Calculated properties

compound & functional & remark & static dielectric constant \\
\hline
amorphous H40C30Si30 at 1.996 g/cm³ & DFT (r2SCAN) & a learned potential made the glass & 6.69 \\
non-crystalline Ge$_{0.43}$Se$_{0.4}$Si$_{0.17}$ & DFT (r2SCAN) & a learned potential made the glass & 16.0 \\